DFT results

| formula | symmetry | case | theory | remark | result |
|---|---|---|---|---|---|
| Y2AgGa | Amm2 | - | DFT-HSE06 | - | DOS near EF (about ±0.2 eV) 0.603 states/eV per atom; Fermi velocity averaged over the Fermi surface 3.845 10⁵ m/s; Hill shear modulus 32.05 GPa; Young's modulus (Voigt–Reuss–Hill average) 82.75 GPa; Poisson's ratio νH in the Hill approximation 0.291; longitudinal wave speed cL in a polycrystal 4.242 km/s |
| rhombohedral ordered MgSe₀.₅Te₀.₅ | #166 | -0.5% uniaxial deformation along [11̄00] | optB88-vdW | - | cell volume per atom 24.0 Å^3/atom |
| CsRbV2N4 | F-43m | - | optB88-vdW | - | cell volume per atom 18.2 Å^3/atom |
| tetragonal Na₂MnGeS₄ | #82 | - | DFT (LDA) | - | net magnetization 0.00 μB per atom |
| orthorhombic V₂MoO₈ | #35 | - | PBEsol+U | - | calculated energy band gap 1.30 eV |
| CsRbNaAlH6 | F-43m | +0.5% biaxial strain in the (001) plane | DFT-r2SCAN | - | minimum optical phonon frequency ω_min at the Γ point (imaginary modes negative) 84.93 cm^-1; mean high-frequency relative permittivity 3.277; zero-frequency electronic refractive index (directional average) 1.810; refractive index difference ne − no -0.003 |
| tetragonal BeCd₄S₅ | #82 | pressure: 2 GPa | r²SCAN+D4 | - | minimum optical phonon frequency ω_min at the Γ point (imaginary modes negative) 60.56 cm^-1; mean high-frequency relative permittivity 5.460; zero-frequency electronic refractive index (directional average) 2.337; refractive index difference ne − no 0.011 |
| Mo4GeSn3 | P-6m2 | - | DFT-PBEsol | - | θD from elastic constants 364.6 K |
| trigonal Al₃P₂Sb | #156 | -2.4% uniaxial deformation along [112̄0] | TPSS | - | cell volume per atom 23.2 Å^3/atom |
| cubic ScZrF₆ | #225 | - | DFT-r2SCAN | - | calculated energy band gap 0.00 eV |
| tetragonal Sr₂Pt₂GaGe | #99 | - | DFT (LDA) | - | DOS near EF (about ±0.2 eV) 0.691 states/eV per atom |
| rhombohedral Cd₃Zn₄S₇ | #160 | - | PET-OMat-S (machine-learned potential) | without LO-TO splitting | highest optical phonon frequency at Γ 322 cm^-1 |